Simulation summary

compound; space group; method; remark; bulk modulus [GPa]
GdLuNi4Al10; C2/m, #12; SevenNet-l3i5 (machine-learned potential); -; 98
AgAu3Sn4Sb4; P-43m, #215; MACE-MPA-0 (machine-learned potential); -; 61
Zn3Al3Ga2; R-3m, #166; DFT (r2SCAN); -; 74
CaPtAl; Pbcm, #57; MACE-MPA-0 (machine-learned potential); -; 67
LaZnIn; C2/m, #12; DFT-PBEsol; -; 58
Ti5ZnGa2; I4/mmm, #139; DFT-PBEsol; -; 124
Ba2SrCaTi4O12; I4mm; rigid-ion Morse (force field); doubtful; 167
TiMoSi; Pnma, #62; PET-OMAD-S (machine-learned potential); -; 180